First-principles data

| Compound | Symmetry | System | Method | Remark | (+/0) CTL above the VBM [eV] | (+/0) CTL below the CBM [eV] |
|---|---|---|---|---|---|---|
| Ca2PdO4 | Pbam | Y on Ca's site | HSE06 | further charges may be stable | 1.69 | 0.75 |